Simulation summary

According to LAK on r2SCAN geometries, a Zn atom (bonded to 4 O at 1.93 to 2.09 Å) in low-density amorphous InGaZnO₄ (5.53 g/cm³) (defect-free, quenched sample 8) (remark: such values missed their lab check; a learned potential made the glass) has a quadrupole coupling C_Q of ⁶⁷Zn of 28.3 MHz.